formula, theory, remark, result
6H-SiC(0001̄) with a ScGa₃ overlayer, r²SCAN with HSE06 band edges, this method failed its lab check, Ec − EF at the interface 1.76 eV; EF − Ev at the interface 1.15 eV
the interface of TiN(001) on In0.5Ga0.5As(001), DFT-r2SCAN, an idealized interface; this method failed its lab check on Si and Ge, "n-type Schottky barrier height -0.29 eV; φB,p 0.58 eV"